Calculated properties

Task: estimate the r2SCAN result for Ti_Pd⁰ in PdRh₂Ti (P4/mmm, No. 123) (32-atom simulation cell).
Answer: density of states within about 0.4 eV of the Fermi level 0.745 states/eV per atom

Q: What does LDA give for Hf_Ti in InTi₂N (P6₃/mmc, No. 194) (substitution level 1/16)?
A: The density of states within about 0.4 eV of the Fermi level is 0.524 states/eV per atom.

Task: estimate the optPBE-vdW result for the (001) surface of Pt2NiCu3 (I41/amd) (22.0 Å film).
Answer: work function 5.4 eV

Q: What does HISS give for FeGdC₂ (Amm2, No. 38)?
A: The density of states within about 0.2 eV of the Fermi level is 0.187 states/eV per atom, the spin polarisation near the Fermi level is 2.47 % and the largest spin moment on one atom is 6.997 μB.

Q: What does PBEsol give for Hg₄Cd₃ZnTe₈ (Cm, No. 8)?
A: The mean distance from Cd to its 4 nearest neighbours is 2.817 Å and the mean distance from Zn to its 4 nearest neighbours is 2.682 Å.

Task: estimate the MGGAC result for CrAgTe₂ (R3̄m, No. 166).
Answer: largest spin moment on one atom 3.258 μB

Task: estimate the HSE06 result for a thin film exposing the (100) face of Fe₄LuGe₂ (approximately 10 Å thick).
Answer: computed band gap 0.0 eV

Task: estimate the N12 result for a neutral O vacancy (5-fold site) in Sr6NbO8 (Fm-3m) (30-atom cell).
Answer: density of states within about 0.4 eV of the Fermi level 0.441 states/eV per atom